Calculated properties

[r2SCAN+rVV10] hydroxylated anatase TiO2(001), with 4.7 terminal OH per nm², reaction O-H* + Ti(C5Me5)(OMe)3 → O-Ti(OMe)3* + C5Me5H (first ligand exchange), 1.28 nm² cell: length of the new Ti-O bond in the product = 1.87 Å